MACE-MPA-0 (machine-learned potential) run on intermetallic YRhAu2 in I4/mmm, #139 finished: formation energy = -0.65 eV per atom
DFT (PBEsol) run on ZnIn4P4Se in R3m, #160 finished: formation energy = -0.29 eV per atom
rSCAN run on Sc2Ge2Te7 in C2/m, #12 (remark: doubtful: it includes the strain energy of another functional's geometry) finished: formation energy = -0.45 eV per atom
r²SCAN+SOC run on TiNb2Si6 in C222 finished: formation energy = -0.54 eV per atom
DFT (r2SCAN) run on cesium silver titanium sulfide Cs2Ag2TiS4 in C222, #21 finished: formation energy = -1.21 eV per atom
DFT (r2SCAN) run on intermetallic Zr3Ni2Ga in P4/mmm, #123 finished: formation energy = -0.41 eV per atom
MS2 run on barium strontium telluride BaSr3Te4 in Pm-3m, #221 finished: formation energy = -1.85 eV per atom
optB88-vdW run on KCdSbBrCl5 in P1, #1 (remark: doubtful: it relaxed to a cell whose proportions differ from the given one's by over 8%) finished: formation energy = -1.39 eV per atom
SevenNet-0 (machine-learned potential) run on intermetallic Ba2ZnAl7 in P-4m2, #115 finished: formation energy = -0.26 eV per atom
optB88-vdW run on BaPdPt2O6 in Cmmm finished: formation energy = -1.20 eV per atom
hybrid DFT (HSE06) run on zinc palladium phosphide ZnPdP in F-43m, #216 finished: formation energy = -0.30 eV per atom
DFT (r2SCAN) run on SnGe2SiO8 in Immm, #71 finished: formation energy = -2.02 eV per atom
rev-vdW-DF2 run on intermetallic Ti2W2Ru in I4/mmm, #139 (remark: doubtful: it includes the strain energy of another functional's geometry) finished: formation energy = -0.37 eV per atom
DFT (r2SCAN) run on Ga2AlP2Bi in I-4m2, #119 finished: formation energy = -0.32 eV per atom
PET-MAD-S 1.6 (machine-learned potential) run on yttrium fluoroselenide in Pnma, #62 finished: formation energy = -3.23 eV per atom
MS0 run on La3Cd2 in I4/mmm finished: formation energy = -0.30 eV per atom
SCAN+rVV10 run on intermetallic Mg6Ir2Rh in P-3m1, #164 finished: formation energy = -0.41 eV per atom
r²SCAN+D3(BJ)-ATM run on LaAlB2O6 in R-3, #148 finished: formation energy = -3.17 eV per atom
PET-MAD-S 1.6 (machine-learned potential) run on intermetallic Cd5Cu in P-3m1, #164 finished: formation energy = 0.05 eV per atom
PET-MAD-S 1.6 (machine-learned potential) run on beryllium mercury sulfide BeHgS2 in Pmc2_1, #26 finished: formation energy = -0.70 eV per atom
DFT (r2SCAN) run on intermetallic LuAl in Pm-3m, #221 finished: formation energy = -0.42 eV per atom
hybrid DFT (HSE06) run on Ag2CuSiTe4 in I-42m finished: formation energy = -0.14 eV per atom
DFT (PBEsol) run on Ca2MgTe3 in P-3m1 finished: formation energy = -1.36 eV per atom
hybrid DFT (HSE06) run on intermetallic VCr3W2 in Amm2, #38 (remark: doubtful: the reference from which the result counts may be unsound) finished: formation energy = 0.48 eV per atom
rev-vdW-DF2 run on yttrium hafnium phosphide Y2HfP3 in I4/mmm, #139 finished: formation energy = -1.55 eV per atom
BLYP run on intermetallic MnIr2Ga in P4/mmm, #123 (remark: doubtful: it includes the strain energy of another functional's geometry) finished: formation energy = -0.24 eV per atom
DFT (PBEsol) run on infinite-layer CaCuO2 finished: formation energy = -1.85 eV per atom
PET-MAD-S 1.6+D3(BJ) (machine-learned potential) run on cesium rubidium gold iodide CsRbAuI in F-43m, #216 finished: formation energy = -1.10 eV per atom
DFT (r2SCAN) run on yttrium tantalum nitride YTaN2 in P6_3/mmc, #194 finished: formation energy = -1.64 eV per atom
DFT (r2SCAN) run on MgCdHf2O6 in Amm2 finished: formation energy = -2.96 eV per atom
DFT (r2SCAN) run on intermetallic Nb3VNi8 in Immm, #71 finished: formation energy = -0.21 eV per atom
DFT (r2SCAN) run on barium silver indium germanide BaAgIn2Ge in Imm2, #44 (remark: doubtful: it relaxed to a cell whose proportions differ from the given one's by over 8%) finished: formation energy = -0.43 eV per atom